{"formula": "titanium disilicide (TiSi2)", "sg": "Fddd, orthorhombic", "case": "random distribution of interstitial nitrogen, c = 6.2/100 per lattice site, no phonons, direction-averaged", "xc": "PBEsol + Kubo-Greenwood", "remark": "not checked against measurements", "residual resistivity [μΩ cm]": 97.6, "residual resistivity per defect concentration [μΩ cm per % of sites]": 16}
{"formula": "isolated AlN(10-10) slab of 2 cation planes built from the P6_3mc wurtzite phase", "case": "clean surface", "xc": "r2SCAN+rVV10", "remark": "not checked against measurements; it may have no barrier to the lower form; only metastable", "mean bond length in cation layer 1 (counted from the surface, mean of both faces) [Å]": 1.825}
{"formula": "vacant O site in amorphous In–Ga–Zn oxide (In:Ga:Zn = 3:1:1)", "case": "simulation cell of 168 atoms, sample ID 7", "xc": "HSE06 + transition-state theory with r2SCAN prefactors", "remark": "a learned potential made the glass; not checked against measurements; the highest saddle's energy is only estimated; corrected for the glass's own relaxation", "log10 of the defect's diffusivity in cm²/s (charge +2, at 100 °C)": -12.8, "log10 of the defect's diffusivity in cm²/s (charge +2, at 200 °C)": -10.5, "log10 of the defect's diffusivity in cm²/s (charge +2, at 300 °C)": -9.0, "log10 of the defect's diffusivity in cm²/s (charge +2, at 400 °C)": -8.0}
{"formula": "β-Ga2O3 (C2/m) with Cl on 5.56% of the O sites (3.2×10²¹ cm⁻³)", "case": "periodic array of neutral dopants, site beside 3 Ga (1 of them tetrahedral), at the undoped r2SCAN lattice, no spin-orbit coupling", "xc": "HSE06 on r2SCAN geometries", "remark": "this method missed its lab check", "Fermi level above the valence band edge [eV]": 5.782, "rise of the absorption edge [eV]": 1.656, "optical effective mass of the electrons [m_e]": 0.573, "unscreened plasma energy [eV]": 2.76}
{"formula": "aqueous conversion of [Mg(C2H6O7P2)(H2O)4] (octahedral, singlet, ligand bound by 2 phosphoryl O, protonated at alcohol O and phosphoryl O ×2) to [Mg(C2H6O7P2)(H2O)5] (octahedral, singlet, ligand bound by 1 phosphoryl O, protonated at alcohol O and phosphoryl O ×2)", "case": "balanced by liquid water; ligand, in any protonation state: 1-hydroxyethane-1,1-diphosphonate", "xc": "ωB97M-V/SMD//B3LYP-D4 with no outer waters", "remark": "not checked against measurements", "standard Gibbs energy change at 25 °C [kJ/mol]": 5.0}
{"formula": "gaseous Si(SiMe3)F3", "case": "name: trifluoro(trimethylsilyl)silane", "xc": "B2GP-PLYP-D3(BJ)//ωB97X-D3(BJ)", "remark": "not checked against measurements; the ion is at best metastable; a dipole-bound anion wouldn't show in this basis", "adiabatic electron affinity [eV]": -0.55}
{"formula": "pristine Ru(0001)", "case": "reaction Mo(NMe2)4 → Mo(NMe2)3* + NMe2* (Mo(NMe2)4 = tetrakis(dimethylamido)molybdenum), simulation cell cross-section 1.01 nm²", "xc": "optB88-vdW//r2SCAN+rVV10", "remark": "r2SCAN+rVV10 missed its lab check on barriers; a structure isn't fully relaxed; crowded by its periodic images; the path was followed in a higher electronic state", "activation barrier (from the adsorbed state) [eV]": 0.29, "transition-state energy (relative to the separated reactants) [eV]": -3.35}
{"formula": "gaseous H2CS", "case": "name: thioformaldehyde", "xc": "ωB97M-V//ωB97X-D3(BJ)", "S 3p share of the orbital emptied by vertical ionization [%]": 91, "H 1s share of the orbital emptied by vertical ionization [%]": 8, "root-mean-square radius of the orbital emptied by vertical ionization [Å]": 1.4}
{"formula": "amorphous multicomponent oxide with In, Ga and Zn cations in a mole ratio of 4:2:3", "case": "O atom (bonded to 3 In and 1 Zn; 2.97 Å from the defect) at an O vacancy holding one H (charge -1; as H on metal; the missing O was bonded to 1 In, 1 Ga and 2 Zn; nearest metals Zn at 1.6 Å, In at 2.0 Å, In at 2.2 Å, Zn at 2.3 Å and Ga at 3.0 Å)", "xc": "r²SCAN", "remark": "such values missed their lab check; a learned potential made the glass; it may ionize in a larger cell; metals trap two of the electrons, and in HSE06 such forms are almost never as stable as charge +1", "quadrupole coupling C_Q of ¹⁷O [MHz]": 2.86, "field-gradient asymmetry η": 0.44}
{"formula": "a-In-Ga-O (cation ratio In:Ga = 1:5)", "case": "In atom (with a share of the trapped electrons; neighbours O at 2.16, 2.19, 2.48 and 2.56 Å; nearest metal Ga at 2.61 Å; 1.82 Å from the defect) at an O vacancy holding one H (charge -1; as H on metal; the missing O was bonded to 3 Ga; nearest metals Ga at 1.6 Å, In at 1.8 Å, Ga at 2.1 Å, Ga at 3.1 Å and Ga at 3.4 Å)", "xc": "r²SCAN", "remark": "not checked against measurements; a learned potential made the glass; metals trap two of the electrons, and in HSE06 such forms are almost never as stable as charge +1; without the cell's charged background, about 0.2 eV higher per unit of positive charge; with the core hole its sign may differ", "initial-state In 1s binding-energy shift (relative to its element's mean in the defect-free film) [eV]": 0.03, "initial-state In 1s binding-energy shift (relative to the same atom without the defect) [eV]": -0.29}
{"formula": "otherwise H-terminated Si(001)-(2×1) with rebonded SB steps", "case": "reaction GeH4(g) → GeH3* + H* (dissociative adsorption) at the two atoms of the upper terrace's last dimer (bare Si and bare Si), periodic surface cell, 4.73 nm²", "xc": "transition-state theory on HSE06-D3(BJ)//r2SCAN+rVV10", "remark": "r2SCAN+rVV10 missed its lab check on barriers", "log10 of the rate of crossing the barrier in s⁻¹ (from the gas at 1 Torr, per free site, 400 °C)": 2.7, "log10 of the rate of crossing the barrier in s⁻¹ (from the gas at 1 Torr, per free site, 600 °C)": 2.8, "log10 of the rate of crossing the barrier in s⁻¹ (from the gas at 1 Torr, per free site, 800 °C)": 2.9, "log10 of the rate of crossing the barrier in s⁻¹ (from the gas at 1 Torr, per free site, 1000 °C)": 3.0, "log10 of the rate constant of crossing the barrier in s⁻¹ (from the adsorbed state, 400 °C)": 10.3, "log10 of the rate constant of crossing the barrier in s⁻¹ (from the adsorbed state, 600 °C)": 10.7}
{"formula": "pair of neutral V and Sr atoms in vacuum", "case": "lowest electronic state found, positive when Sr carries the partial positive charge", "xc": "scalar-relativistic r2SCAN", "dipole moment (1.2 Å apart) [D]": 0.12, "dipole moment (1.3 Å apart) [D]": 0.16, "dipole moment (1.4 Å apart) [D]": 0.46, "dipole moment (1.5 Å apart) [D]": 0.86, "dipole moment (1.6 Å apart) [D]": 3.47, "dipole moment (1.8 Å apart) [D]": 3.38}
{"formula": "clean β-Si3N4(0001) surface", "case": "band of the rock of CH3 bonded to N (mixed with the rock of CH3 bonded to C; twist of CH2 bonded to C and N; the highest in wavenumber of 3 such; one mode per cell) at the reacting site after the step Hf(NEtMe)4 → Hf(NEtMe)3* + NEtMe*, supercell cross-section 1.5 nm²", "xc": "r2SCAN+rVV10", "remark": "not checked against measurements; the product may have lower forms", "infrared intensity (per cell, field normal to the surface) [km/mol]": 4.2}
{"formula": "SiO2 film on the Si(110) substrate", "case": "Si atom (bonded to 2 O at 1.64 to 1.67 Å and 2 Si at 2.33 to 2.38 Å; 2.4 Å from the defect's centre; 0.8 Å into the Si from the interface) at a Si vacancy (charge -1; spin moment 1 μB; 1.0 Å into the Si from the interface) in a stack", "xc": "HSE06 ΔSCF", "remark": "atoms' shifts narrowly missed their lab check; one small model of the interface; the mean of any spin-split line; the frozen core made Si's shifts 12% too large in test molecules", "core-level Si 2p binding-energy shift (relative to the mean line inside the Si without the defect) [eV]": 1.34}
{"formula": "aqueous oxidation of the Si-Si bond of Si(OH)3-SiH3 (a cluster model of silicon) by H2O2 with F⁻", "case": "3 additional explicit water molecules, 1 M preassociated etchant, stepwise oxidation", "xc": "PBE0-D3(BJ)/SMD//B3LYP-D4", "remark": "this method missed its lab check; the change with temperature is unreliable", "log10 of the Eyring rate per bond in s⁻¹ (80 °C, 1 mol/L of preassociated etchant)": 1.3}
{"formula": "dissociation of adsorbed MoO2Cl2 into adsorbed MoO2Cl and Cl on B-precovered Mo(110) (23.2 B atoms per nm²)", "case": "cell cross-section 1.12 nm^2", "xc": "optB88-vdW//rev-vdW-DF2", "remark": "the same calculation in rev-vdW-DF2 missed its lab check on clean surfaces' barriers", "activation barrier from the adsorbed reactant [eV]": 0.52, "energy of the transition state relative to the gas-phase reactant [eV]": -1.39, "energy of the transition state less that on the clean surface, both relative to the gas [eV]": 3.08}
{"formula": "a Si dangling bond (backed by three C) near the interface of nitrided SiO2 on the polar faces of 4H-SiC", "case": "0.7 Å into the 4H-SiC from interface 1, the Si face, (0001), of 4H-SiC against nitrided SiO2", "xc": "HSE06", "remark": "one site in one model; this method failed its lab check", "effective correlation energy U (charge 0) [eV]": 1.30}
{"formula": "antipolar orthorhombic (Pbca) HfO2 with Sr on 6.25% of the cation sites and compensating vacancies on 3.12% of the O sites, with the dopants filling adjacent cation planes in turn, normal to the polar phase's b axis", "case": "Hf30Sr2O62 supercell, zero stress", "xc": "HSE06 on r2SCAN+rVV10 geometries", "remark": "not checked against measurements", "highest filled level relative to the polar Pca21 phase's (aligned at the anions) [eV]": 0.00, "lowest empty level relative to the polar Pca21 phase's (aligned at the anions) [eV]": 0.62}
{"formula": "amorphous InGaZnO4 with a low mass density of 5.53 g cm⁻³", "case": "Zn atom (neighbours O at 1.93, 1.96, 1.99 and 2.11 Å; H at 1.72 Å; nearest metal Ga at 2.67 Å; 1.72 Å from the defect) at interstitial H (charge 0; as H on metal; nearest metals Zn at 1.7 Å, Zn at 1.7 Å, Ga at 3.0 Å, Zn at 3.3 Å and In at 3.4 Å)", "xc": "r²SCAN", "remark": "a learned potential made the glass; the structure isn't a minimum in HSE06; this form is never the stable one in HSE06", "net s spin on the atom (in its PAW sphere) [electrons]": -0.009, "net p spin on the atom (in its PAW sphere) [electrons]": 0.002, "net d spin on the atom (in its PAW sphere) [electrons]": 0.080}
{"formula": "combined attack of HF and H3O⁺ on a SiF3-OSiH3 cluster representing SiO2 with Si–O bond rupture in aqueous medium", "case": "microsolvated by 3 additional H2O, c(preassociated etchant) = 1 mol/L, associative path", "xc": "ωB97M-V/SMD//B3LYP-D4", "remark": "this method missed its lab check", "gas-phase electronic part of the Gibbs energy barrier at 25 °C [kJ/mol]": -38.9, "continuum solvation part of the Gibbs energy barrier at 25 °C [kJ/mol]": 16.3, "zero-point part of the Gibbs energy barrier at 25 °C [kJ/mol]": 13.7, "thermal enthalpy part of the Gibbs energy barrier at 25 °C [kJ/mol]": 2.9, "entropic (-TΔS) part of the Gibbs energy barrier at 25 °C [kJ/mol]": 48.4}
{"formula": "bare W(110) vs. amorphous Si3N4 (4.3 nm⁻² NH2, 4.3 nm⁻² NH)", "case": "initial uptake of HfI4 after the inhibitor 3-hexyne (100 Pa; a layer with a one-molecule gap in each cell wherever it stays), precursor supplied at 10 Pa", "xc": "transition-state theory on r2SCAN+rVV10 (no better than guessing on published processes)", "remark": "this method missed its lab check on sticking probabilities; first steps on ideal surfaces, not a film's selectivity; one patch of a glass that a learned potential made; the slab has a lower form; this approach missed its lab check on selectivity; uptake on Si3N4 may be too high; uptake on W(110) may be too high", "log10 of the uptake rate on W(110) over that on Si3N4 (150 °C)": 0.0, "log10 of the uptake rate on W(110) over that on Si3N4 (250 °C)": 0.0, "log10 of the uptake rate on W(110) over that on Si3N4 (350 °C)": 0.0}
{"formula": "pair of neutral Mo and Ru atoms in vacuum", "case": "most stable electronic state found, E = 0 for the dissociated atoms", "xc": "scalar-relativistic ωB97M-V", "remark": "not checked against measurements", "interaction energy (0.3 Å apart) [eV]": 10914.9, "interaction energy (0.35 Å apart) [eV]": 7466.9, "interaction energy (0.4 Å apart) [eV]": 5236.2, "interaction energy (0.45 Å apart) [eV]": 3678.1, "interaction energy (0.5 Å apart) [eV]": 2666.6, "interaction energy (0.6 Å apart) [eV]": 1512.0}
{"formula": "5-layer stack of MoS2 in AbA CaC AbA BcB CaC stacking", "case": "registry given bottom first, anions in caps", "xc": "r2SCAN+rVV10", "spacing between the facing atomic planes of layers 1 and 2 (from the bottom) [Å]": 3.103, "spacing between the facing atomic planes of layers 2 and 3 (from the bottom) [Å]": 3.094, "spacing between the facing atomic planes of layers 3 and 4 (from the bottom) [Å]": 3.093, "spacing between the facing atomic planes of layers 4 and 5 (from the bottom) [Å]": 3.102}
{"formula": "gas-phase ion-pair formation e⁻ + InCl2(dmp) → InCl(dmp)⁺ + Cl⁻ + e⁻", "case": "dmp: 3-dimethylaminopropyl", "xc": "r2SCAN-D4//ωB97X-D3(BJ)", "remark": "not checked against measurements", "thermochemical threshold energy at 0 K [eV]": 6.50}